- CuAlAt4 (I-4): r²SCAN+rVV10 valence-band separation E$_{v1}$ − E$_{v2}$ 0.00 eV
- ZnS$_{2}$O$_{7}$ (P-1, triclinic): r²SCAN valence-band separation E$_{v1}$ − E$_{v2}$ 0.11 eV